Calculated properties

CoRuIr4 (Cmc21) was studied in r2SCAN meta-GGA, where its states at the Fermi level per eV per atom of its element (Co 3d) equals 0.87, its states at the Fermi level per eV per atom of its element (Ru 4d) equals 0.98 and its states at the Fermi level per eV per atom of its element (Ir 5d) equals 0.74. Within r2SCAN+U+rVV10, trigonal TiF (titanium monofluoride) (P3m1) is found to have a states at the Fermi level per eV per atom of its element (Ti 3d) of 0.27 and a states at the Fermi level per eV per atom of its element (F 2p) of 0.010. monoclinic Pd4AgBi (C2/m) was studied in r2SCAN meta-GGA, where its states at the Fermi level per eV per atom of its element (Pd 4d) equals 0.31, its states at the Fermi level per eV per atom of its element (Ag 4d) equals 0.067, its states at the Fermi level per eV per atom of its element (Bi 6s) equals 0.080 and its states at the Fermi level per eV per atom of its element (Bi 6p) equals 0.48. Sc3Ni2Si3 (Cmcm) was studied in r2SCAN meta-GGA, where its states at the Fermi level per eV per atom of its element (Sc 3d) equals 0.42, its states at the Fermi level per eV per atom of its element (Ni 3d) equals 0.28 and its states at the Fermi level per eV per atom of its element (Si 3p) equals 0.16. Within r2SCAN meta-GGA, monoclinic Rh2Pt8Sb (C2/m) is found to have a states at the Fermi level per eV per atom of its element (Rh 4d) of 1.63, a states at the Fermi level per eV per atom of its element (Pt 5d) of 0.96, a states at the Fermi level per eV per atom of its element (Sb 5s) of 0.13 and a states at the Fermi level per eV per atom of its element (Sb 5p) of 0.20. orthorhombic Fe2HfSi (Cmcm) was studied in r2SCAN meta-GGA, where its states at the Fermi level per eV per atom of its element (Fe 3d) equals 0.63, its states at the Fermi level per eV per atom of its element (Hf 5d) equals 0.40 and its states at the Fermi level per eV per atom of its element (Si 3p) equals 0.10. hexagonal LaRh3 (P63/mmc) was studied in r2SCAN meta-GGA, where its states at the Fermi level per eV per atom of its element (La 5d) equals 0.31, its states at the Fermi level per eV per atom of its element (La 4f) equals 0.053 and its states at the Fermi level per eV per atom of its element (Rh 4d) equals 0.91. monoclinic Ba2BiCu2S5 (C2/m) was studied in r2SCAN meta-GGA, where its states at the Fermi level per eV per atom of its element (Ba 5d) equals 0.081, its states at the Fermi level per eV per atom of its element (Bi 6s) equals 0.021, its states at the Fermi level per eV per atom of its element (Bi 6p) equals 0.007, its states at the Fermi level per eV per atom of its element (Cu 3d) equals 0.85 and its states at the Fermi level per eV per atom of its element (S 3p) equals 0.49.